DFT results

We ran DFT (LDA) on O-site Br (Br_O) (site 3 of 4) in CaAl2O4 in P2_1/m (substitution level 1/16) (remark: doubtful: it includes the strain energy of another functional's geometry) and found that its substitutional energy is 7.73 eV.